DFT results

Br1 H1 O1 Sn1 (space group No. 14) by r²SCAN+rVV10 -> ΔH_f -1.04 eV atom⁻¹
Fe2VSi (space group Fm-3m) by r²SCAN -> maximum local moment m_max 1.45 μB, saturation magnetization 0.00 T, absolute spin polarisation at the Fermi level 0.00 %